[DFT (PBEsol)] W at the (221)[11̄0] Σ9 STGB of bcc Mo, 1.12 solutes per nm² of boundary (remark: the same calculation in r2SCAN missed its lab check; the solute's site lies off the boundary plane): energy change on moving the solute from its most stable bulk Mo site to the most stable segregation site (negative if bound) = 0.00 eV